{"formula": "α-Al2O3", "case": "complex formed by a Zr substitutional on Al and a Cl substitutional on O (Zr_{Al}–Cl_{O}), in its lowest form at each charge", "xc": "HSE06 hybrid DFT", "remark": "the spin is unsure; not checked against measurements", "relaxation volume in charge state 0 [Å³]": 24.3}
{"formula": "monoclinic HfO2", "sg": "P21/c", "case": "Nb on Hf's site next to Sr on Hf's site, in its lowest form at each charge", "xc": "r2SCAN meta-GGA", "remark": "not checked against measurements", "trace of the relaxation volume tensor for q = -2, EF at the VBM [Å³]": 13.1, "V_rel (q = -2, EF = CBM) [Å³]": 11.4}